- m-HfO2, vanadium at the Hf position, charge -1, spin 1, about C1 symmetry, nucleus: V with 7 O at 2.02 to 2.30 Å, part of the defect and with the most spin: PBEsol on HSE06 geometries (remark: not checked against measurements) CQ(⁵¹V) -4.76 MHz
- zinc-blende GaAs (space group F-43m), vanadium (V, which isn't a vacancy) on Ga's site, charge -1, spin 3/2, about C3v symmetry, nucleus: V with 4 As at 2.50 to 2.51 Å, part of the defect and with the most spin: DFT-HSE06 (remark: not checked against measurements) CQ(⁵¹V) 6.24 MHz, EFG asymmetry parameter η 0.00